## pristine (010) facet of Pnma NiSi (smallest lattice constant b), surface Ni atom (bonded to 4 Si, and to C of the adsorbate; level with the adsorbate-free surface's top heavy atom) beside reacted CF3COOH (split into OH (on Si) and C2F3O (on Ni and Si)), coverage 0.89 per nm²
PBEsol ΔSCF on r2SCAN+rVV10 geometries results
remark: its lab check passed, but had no case like this; the thin slab distorts; the surface is metastable, as it has a lower form; other products may be lower
Ni 2p3/2 binding energy shift relative to the substrate peak: -0.67 eV